At the r²SCANh level, TiClI3 (space group P63mc) shows a calculated minimum direct band gap of 2.860 eV.

At the r²SCAN level, SnHg2Zn3Se6 (space group C2, #5) shows a calculated Eg of 0.0 eV.